First-principles data

At the PBEsol ΔSCF on r2SCAN+rVV10 geometries level, a surface Al atom (bonded to 3 O, and to C of the adsorbate; 0.3 Å above the adsorbate-free surface's top heavy atom) beside the adsorbed product of the step CCTBA → CO* + C11H10Co2O5* (CCTBA dissociates at its Co-C bond) on clean α-Al2O3(0001) surface (at a coverage of 0.73/nm²) (remark: its lab check passed, but had no case like this; its calibration, in a metal, may not carry over; the product may have lower forms) shows a binding energy Eb of the aluminum 2p3/2 level with respect to the vacuum level of the surface without adsorbates (calibrated to one measured line) of 78.53 eV.
At the PBEsol ΔSCF on r2SCAN+rVV10 geometries level, a surface Al atom (bonded to 3 N, and to C of the adsorbate; 1.6 Å below the adsorbate-free surface's top heavy atom) beside reacted InMe3 (split into C2H6In (on Al and F) and CH3 (on Al)) on partially F-terminated AlN(0001) (three F to every four top Al atoms) (at a coverage of 1.00/nm²) (remark: its lab check passed, but had no case like this; the slab has an unscreened polarization field; the slab's own field lowers the top's lines by roughly 0.55 eV against the substrate's; its calibration, in a metal, may not carry over; other products may be lower) shows a binding energy Eb of the aluminum 2p3/2 level with respect to the vacuum level of the surface without adsorbates (calibrated to one measured line) of 79.03 eV.